Simulation summary

Formula & Space group & Case & Functional & Remark & Result \\
\hline
CO2 adsorbed on Ru(0001) precovered with 11.8 O per nm² & - & 1.02 nm² cell & rev-vdW-DF2 & this method missed its lab check on clean surfaces & surface binding energy of the adsorbate, E$_b$ (negative if bound) -0.21 eV \\
a free-standing (111) film of 5 cation layers cut from monoclinic (P21/c) HfO2 & - & bare & r²SCAN+rVV10 & not checked against measurements & average cation Bader charge in cation layer 1 from the surface (averaged over both surfaces) 2.62 e; average cation Bader charge in cation layer 2 from the surface (averaged over both surfaces) 2.65 e; average cation Bader charge in cation layer 3 from the surface (averaged over both surfaces) 2.65 e \\
Pt adatom on a free-standing 1H-MoTe$_2$ monolayer containing a single top-layer Te vacancy & - & - & HSE06+rVV10 on r²SCAN+rVV10 geometries & the same calculation in r2SCAN+rVV10 missed its lab check & E$_b$ at the lowest-energy site, relative to the free atom (positive = bound) 6.12 eV; transition-state energy relative to the isolated atom, for passage through the sheet -2.75 eV; ΔE$_{min}$ (ref. adatom on pristine sheet) -2.62 eV; energy change from an adatom on the pristine sheet to the transition state for crossing the sheet 0.75 eV \\
amorphous 2:1:2 indium-gallium-zinc oxide & - & In atom (bonded to 6 O; 3.50 Å from the defect) at interstitial H (charge -1; as H on metal; nearest metals Zn at 1.6 Å, Ga at 1.8 Å, In at 3.0 Å, Zn at 3.5 Å and In at 3.5 Å) & DFT (r2SCAN) & such values missed their lab check, which had only other elements; a learned potential made the glass; usually not the lowest form at this charge; includes a lasting rearrangement of the glass & ¹¹⁵In quadrupolar coupling constant C_Q -129 MHz; asymmetry η$_Q$ of the quadrupole coupling tensor 0.69 \\
ZrTi$_2$H$_4$ & Fd$\bar{3}$m & r2SCAN-relaxed structure & r²SCAN + Boltzmann transport with a constant mean free path & not checked against measurements; its Fermi surface is small, so slight doping could change this greatly & [ρ(B) − ρ(0)]/ρ(0) (orbital, B ⊥ J, mean of three axes, Bλ = 100 T nm) 17 %; [ρ(B) − ρ(0)]/ρ(0) (orbital, B ⊥ J, mean of three axes, Bλ = 1000 T nm) 390 %; three-axis-averaged longitudinal orbital magnetoresistance at Bλ = 100 T·nm 7.2 %; three-axis-averaged longitudinal orbital magnetoresistance at Bλ = 1000 T·nm 58 % \\
amorphous 1:3:2 indium-gallium-zinc oxide & - & Zn atom (bonded to 4 O; 3.64 Å from the defect) at an O vacancy holding one H (charge -1; as H on metal; the missing O was bonded to 1 In, 1 Ga and 2 Zn; nearest metals Ga at 1.5 Å, Zn at 1.9 Å, Zn at 2.6 Å, In at 2.7 Å and Ga at 3.6 Å) & HSE06 on r²SCAN geometries & such values missed their lab check; a learned potential made the glass; it may ionize in a larger cell; metals trap two of the electrons, and in HSE06 such forms are almost never as stable as charge +1 & zinc-67 quadrupolar coupling C_Q 40.5 MHz \\
AlMe2Cl adsorbed on bare α-MoO3(010) & - & associative (non-dissociative) adsorption at 0.77 nm⁻² & RPBE-D3//r²SCAN+rVV10 & not checked against measurements; the gap nearly closes, so it's sensitive to the cell and method; counts from the monomer, though the vapour can be largely dimers; at best metastable, as a reacted form is lower in r2SCAN+rVV10 & adsorption energy, negative when adsorption is favourable -0.70 eV \\
low-density amorphous InGaZnO$_4$ (mass density 5.53 g/cm³) containing an O_i defect & - & at a site where it rests at charge 0 as a peroxide ion, with O bonded to Zn at 2.06 Å, Ga at 2.23 Å, In at 2.43 Å, and O bonded to Zn at 2.03 Å, In at 2.19 Å, Fermi level at the conduction band minimum, against ½O2 & HISS & a learned potential made the glass; not checked against measurements, and a related check on crystals missed; a single hole may be bound too weakly; one site in one model & E$_{form}$, charge state -1 -0.74 eV \\
Al$_3$Sc & Pm$\bar{3}$m & freestanding 1.02 nm (100) film, 5 atomic layers thick, Al-terminated top and bottom, top side covered with 6 ordered Cl adatoms per nm², current in the [010] direction at 300 K & DFT (r2SCAN) & not checked against measurements & width-normalized ballistic conductance 5.38 G₀/nm; ballistic electrical conductance divided by cross-section area 0.408 ×10¹⁵ S/m²; area-normalized ballistic conductance relative to bulk 0.702; CRTA conductivity divided by the bulk value at identical τ 0.581; fraction of the adsorbate-free film's ballistic conductance along the same lattice direction 0.764 \\
reactant complex of the gas-phase oxidative addition Rh(MeCp) + HI → RhH(MeCp)I & - & spin multiplicity 3 & PW6B95-D3(BJ)//ωB97X-D3(BJ) & not checked against measurements & 298 K enthalpy referenced to the isolated reactants -77.1 kJ/mol \\
TiSi$_2$ & Fddd & interstitial B diffusion, a shortest and c longest, fastest direction ∥ [010], B$_2$H$_6$ and H$_2$ partial pressures of 1 bar each, dilute-solution approximation, neglecting compound formation & r²SCAN+rVV10 + harmonic transition-state theory on rescaled r²SCAN geometries and vibrations & not checked against measurements; beyond the dilute limit, so only a formal value & base-10 logarithm of the permeability in atoms per meter per second at 100 °C -1.3; base-10 logarithm of the permeability in atoms per meter per second at 400 °C 11.8; base-10 logarithm of the permeability in atoms per meter per second at 800 °C 18.0 \\
cyclo[C(CH$_3$)(SiI$_3$)CHCHCHCH]* decomposition to adsorbed methylcyclopentadienyl and SiI$_3$* over Si-terminated PtSi(011) (indexed with b < a < c) & - & - & harmonic transition-state theory on rev-vdW-DF2 & this method missed its lab check on barriers; a pose with a barely broken bond is lower & log₁₀(k_−1/s⁻¹), reverse step, per site with θ = 1 for each reacting adsorbate, T = 300 °C -4.0 \\